First-principles data

Task: estimate the r2SCAN ΔSCF result for an O atom (neighbours Zn at 2.05 Å (which has 5 O), In at 2.14 Å (5 O), In at 2.17 Å (6 O), In at 2.17 Å (5 O); 3.39 Å from the defect) at an O vacancy (charge +2; the missing O was bonded to 3 In and 1 Zn; nearest metals Zn at 1.3 Å, In at 2.3 Å, In at 2.4 Å, In at 2.9 Å and Zn at 3.2 Å) in amorphous In-Zn oxide (In:Zn = 5:1) (remark: not checked against measurements; a learned potential made the glass; includes a lasting rearrangement of the glass; without the cell's charged background, about 0.2 eV higher per unit of positive charge).
Answer: O 1s BE shift vs. mean O BE of the defect-free film 0.42 eV

Q: What does r2SCAN ΔSCF give for an O atom (of a hydroxyl; neighbours Ga at 1.93 Å (which has 4 O), Zn at 2.06 Å (4 O), In at 2.31 Å (6 O); H at 0.982 Å; 0.98 Å from the defect) at interstitial H (charge +1; as a hydroxyl; nearest metals Ga at 2.4 Å, Zn at 2.5 Å, Ga at 2.7 Å, Zn at 2.8 Å and In at 2.9 Å) in amorphous In-Ga-Zn oxide (In:Ga:Zn = 1:1:2) (remark: a learned potential made the glass; without the cell's charged background, about 0.2 eV higher per unit of positive charge)?
A: The O 1s BE shift vs. mean O BE of the defect-free film is 2.36 eV.

Q: What does HSE06 ΔSCF on r2SCAN geometries give for a substitutional Lu impurity at the Hf site complexed with Cu in an interstitial position in monoclinic HfO2 (No. 14) (charge 0, atom: O with 1 Cu at 1.89 Å, 2 Hf at 2.06 to 2.16 Å and 1 Lu at 2.22 Å, 1.9 Å from the defect) (remark: such values missed their lab check)?
A: The O 1s core-level shift relative to the same site in the perfect crystal is 0.40 eV and the O 1s binding energy minus its site-averaged value in the defect-free lattice is 0.14 eV.

Q: What does r2SCAN ΔSCF give for Be on Ga's site next to F on O's site in beta-Ga2O3 (C2/m) (charge 0, on the Ga site with 4 O at 1.84 to 1.87 Å and the O site with 3 Ga at 1.84 to 1.94 Å, atom: O with 1 Be at 1.61 Å and 3 Ga at 2.03 to 2.07 Å, 1.6 Å from the defect) (remark: such values missed their lab check)?
A: The O 1s core-level shift relative to the same site in the perfect crystal is -0.33 eV, the O 1s binding energy minus its site-averaged value in the defect-free lattice is -0.22 eV, the initial-state O 1s binding-energy shift with respect to the corresponding site in the pristine crystal is -0.50 eV and the final-state relaxation contribution to the O 1s BE shift from the perfect-lattice value at the same site is 0.17 eV.